Within r²SCAN on r²SCAN+rVV10 geometries, a surface Si atom (bonded to 3 Si, and to C of the adsorbate; 0.4 Å below the adsorbate-free surface's top heavy atom) beside intact adsorbed CF3COOH on bare Si(100), with buckled dimers (p(2×2)) (coverage 0.85 per nm²) (remark: at best metastable, as a reacted form is lower) is found to have a Bader charge of Si (ground state) of 0.49 e and a Bader charge of Si (with the core hole, counting its charge) of -0.85 e.
A surface Si atom (bonded to 4 O, and to S of the adsorbate; 1.5 Å below the adsorbate-free surface's top heavy atom) beside intact adsorbed HexSH on dried amorphous SiO$_2$ surface with strained, exposed Si and a free OH density of 1.4 nm⁻² (areal coverage of 0.69 per square nanometer) was studied in r²SCAN on r²SCAN+rVV10 geometries (remark: one small patch, and a learned potential made the glass; the surface is metastable, as it has a lower form), where its Bader charge of Si (ground state) equals 3.15 e and its Bader charge of Si (with the core hole, counting its charge) equals 3.05 e.
O on N's site in β-Si3N4 (space group P63/m) (charge +1, on the N site with 3 Si at 1.73 Å) was studied in r2SCAN, where its Bader charge of Si (mean over 3 atoms 1.8 Å from the defect's centre) equals 3.09 e, its Bader charge of N (mean over 9 atoms 2.8 Å from the defect's centre) equals -2.31 e, its Bader charge of N (mean over 2 atoms 2.9 Å from the defect's centre) equals -2.31 e and its Bader charge of Si (one atom 3.4 Å from the defect's centre) equals 3.09 e.